formula & space group & system & functional & result \\
\hline
UMnPO & P4/nmm & - & r²SCAN+rVV10 & net spin moment 0.00 μ_B/atom \\
potassium indium tin sulfide KInSn2S6 & Cm & - & r²SCAN+rVV10 & volume per atom 27.5 Å^3/atom \\
LuMnPt & P-62m & - & r²SCAN & density 12.20 g/cm³; E_coh 5.34 eV per atom; electronic density of states at the Fermi level N(EF) 0.62 per eV per atom \\
Cs2HgI4 (cesium tetraiodomercurate) & Pnma & - & r²SCAN+rVV10 & heat of formation -1.19 eV per atom \\
CrAsS & P2_1/c & - & r²SCAN & density 4.91 g/cm³; E_coh 3.70 eV per atom \\
Zn2SnGeN4 & Pmn21 & - & r²SCAN & density 6.36 g/cm³; E_hull (compound itself excluded from the hull) 11 meV/atom; E_coh 3.86 eV per atom \\
NdRu2Ga2B & P4/mmm & - & GGA-PBE & heat of formation -0.59 eV per atom \\
iron zinc carbide Fe6Zn2C & Fm-3m & - & r²SCAN & largest local moment 2.48 Bohr magnetons; magnetisation μ0M 1.69 T; absolute spin polarisation at the Fermi level 45 %; min(E_non-FM) − EFM 36 meV per magnetic atom \\
EuPdH3 & Pm-3m & - & GGA-PBE & bulk modulus 89 GPa \\
rhombohedral double perovskite lanthanum nickel manganite & - & start: HSE06 & spin-polarised G0W0@HSE06 (with PBE+U's spin-orbit coupling added) & SOC-corrected G₀W₀ bandgap (HSE06 starting point) 3.22 eV; CBM spin splitting (G0W0+SOC, HSE06 starting point) 0.74 eV; energy of the lowest unoccupied d state above the CBM (G0W0 on HSE06, with SOC) 0.00 eV \\
barium lead platinum oxide Ba2PbPtO6 & Fm-3m & - & GGA-PBE & density 8.43 g/cm³; E_hull (compound itself excluded from the hull) 81 meV/atom; E_coh 4.61 eV per atom; electronic density of states at the Fermi level N(EF) 0.69 per eV per atom \\
intermetallic Gd4Pt3Tl4 & P-43m & - & r²SCAN & bulk modulus 64 GPa \\